Simulation summary

crystal, space group, case, experiment, theory, result
Li4In2Al2Se3S5, P1, -, -, mTASK, calculated smallest direct gap 4.377 eV
Hf3ZrS7Se, P3m1, -, -, HSE06+D3(BJ), calculated smallest direct gap 1.901 eV; median energy of the optical transitions 5.554 eV
SrAg2Te2, I4/mmm, -, -, HISS, calculated smallest direct gap 1.600 eV; hole mass (harmonic mean over directions) 0.426 m_e; shear modulus (Hill average) 11.87 GPa; Young's modulus (Hill average) 32.65 GPa; energy relative to the P-3m1 structure 88.72 meV/atom; Poisson's ratio (Hill average) 0.376
YAlGaN3, Imm2, in the YScGaN3 lattice, -, HSE06 hybrid DFT, calculated smallest direct gap 2.012 eV
BeZnSi2As4, I-42m, -, -, r2SCAN meta-GGA, calculated smallest direct gap 0.968 eV
CsCl-type CsBr, Pm-3m, -, "band gap = 7.3 eV (CsCl type, mostly low-temperature values)", DD-r2SCANH, calculated smallest direct gap 7.130 eV
CS2, P4_2/mnm, P = 4 GPa, -, HSE06+D3, calculated smallest direct gap 3.248 eV; elastic constant C11 26.18 GPa; elastic constant C12 26.52 GPa; elastic constant C13 17.43 GPa; elastic constant C33 31.06 GPa; elastic constant C44 7.56 GPa
Na2MgGeS4, I-42m, -, -, TASK, calculated smallest direct gap 3.552 eV
C3H2F6O4S2, P2_1, -, -, HSE06+D3, calculated smallest direct gap 7.242 eV
C3Si3N8, P-6, -, -, DFT (PBEsol), calculated smallest direct gap 2.403 eV
Sc2Sb2Se3Te3, Pm, at 4 GPa, -, LAK, calculated smallest direct gap 0.424 eV
W3Se2Te4, P-6m2, -, -, N12-SX, calculated smallest direct gap 0.683 eV
HfTiPt2S8, P2/m, -, -, r2SCANh, calculated smallest direct gap 1.287 eV
Sr2AlNbO6, Fm-3m, +1.5% biaxial strain parallel to (001), -, M06-2X, calculated smallest direct gap 7.858 eV
K4CdCl6, R-3c, +3% biaxial strain parallel to (0001), -, GW (G0W0@r2SCAN), calculated smallest direct gap 6.946 eV
InAl3As2Bi2, P3m1, -, -, r2SCAN50, calculated smallest direct gap 1.206 eV